DFT results

formula, system, method, electron affinity (EA) [eV], measured
2H-GaSb(11-20) surface, thickness t = 6.4 Å, r2SCAN, 4.4, "GaSb (cubic, F-43m): electron affinity 4.06 eV (300 K)"
SnSeS, "slab model of the (110) surface, approximately 8 Å thick, {100} in cubic notation, with tellurium replacing the outermost sulfur", HSE06@PBE, 4.8, -